With r²SCAN, we obtain for Hf2TiN2 (C2/m) a formation energy of -1.61 eV/atom.
With r²SCAN, we obtain for FeIr (Pm-3m) a formation energy of -0.20 eV/atom.
Calculations on hexagonal DyInO3 with HSE yield a formation energy of -2.67 eV/atom.
With r²SCAN, we obtain for Hf3ZrO (C2/m) a formation energy of -1.18 eV/atom.
Calculations on BiCuTe2 (P3m1) with r²SCAN yield a formation energy of -0.16 eV/atom. Experimentally, BiCuTe2 (phase not stated) has a formation enthalpy of -61.3 kJ/mol (298 K, EMF).
With HSE, we obtain for Sn2O3 (R-3) a formation energy of -1.47 eV/atom.
Calculations on K2SnTe3 (Cmce) with r2SCAN+rVV10 yield a formation energy of -0.84 eV/atom.
Calculations on RbNa2AsO4 (I-42m) with r²SCAN yield a formation energy of -1.87 eV/atom.